{"formula": "ZnCo3F8", "sg": "P2/m, No. 10", "xc": "DFT (PBE)", "volume [Å³/atom]": 12.1}
{"formula": "tantalum tetratelluride (TaTe4)", "sg": "P4/mcc, No. 124", "case": "(110) face, 9.2-Å-thick slab", "xc": "DFT-LDA", "remark": "doubtful: it includes the strain energy of another functional's geometry", "surface energy [J/m2]": 0.35}
{"formula": "Ti2Pb2O5S", "sg": "Amm2, No. 38", "xc": "PW91", "formation energy [eV/atom]": -2.19}
{"formula": "Hf3ZrO8", "sg": "P1", "xc": "revPBE", "mean electron effective mass [m_e]": 1.56}
{"formula": "Ti2Nb2CN3", "sg": "Cmmm, No. 65", "xc": "DFT (PBEsol)", "density of states within about 0.4 eV of the Fermi level [states/eV per atom]": 0.386}
{"formula": "stishovite (silicon(IV) oxide)", "sg": "P42/mnm, No. 136", "case": "(001) face, 5.4-Å-thick slab", "xc": "DFT (PBE)", "electron affinity [eV]": 3.75, "experiment": "SiO2 (amorphous): electron affinity = 0.9 eV (300 K, approximate)"}
{"formula": "MgCdSnSiO6", "sg": "R3", "xc": "DFT (PBEsol)", "lattice constant a [Å]": 5.125, "lattice constant c [Å]": 14.02}
{"formula": "CrBe2", "sg": "P63/mmc, No. 194", "case": "(10-10) face, 10.9-Å-thick slab", "xc": "DFT (PBE)", "remark": "doubtful", "surface energy [J/m2]": 3.37}
{"formula": "dithallium oxide (Tl2O)", "case": "2D form", "xc": "r2SCAN+D3(BJ)-ATM", "electron affinity [eV]": 3.75}
{"formula": "α-zirconium nitride iodide", "case": "2D form, 1L", "xc": "DFT-LDA", "electron affinity [eV]": 4.84}
{"formula": "zincite (zinc monoxide)", "case": "(10-10) face, 8.5-Å-thick slab", "xc": "optB88-vdW", "computed smallest direct gap [eV]": 1.276, "experiment": "bulk ZnO (P63mc): band gap = 3.2 eV (bulk)"}
{"formula": "titanium disilicide (TiSi2)", "case": "(001)-cut slab, thickness ≈ 8 Å", "xc": "DFT (PBE)", "density of states within about 0.2 eV of the Fermi level [states/eV per atom]": 0.778}
{"formula": "Al2GaAs3", "sg": "Imm2, No. 44", "case": "(100) face, 4.0-Å-thick slab", "xc": "HSE06 hybrid DFT", "computed band gap [eV]": 2.57}
{"formula": "LaAsO3", "sg": "P21/m, No. 11", "xc": "DFT (PBE)", "computed band gap [eV]": 2.67}
{"formula": "AlGa2N3", "sg": "P3m1, No. 156", "case": "neutral missing aluminum atom, supercell of 24 atoms", "xc": "PW91", "net spin moment of the cell [μB]": 3, "largest spin moment on one atom [μB]": 0.669}
{"formula": "NaLaW2O8", "sg": "C2", "case": "neutral W vacancy (site 1 of 2), 24-atom cell", "xc": "vdW-DF-cx", "net spin moment of the cell [μB]": 2, "largest spin moment on one atom [μB]": 0.480}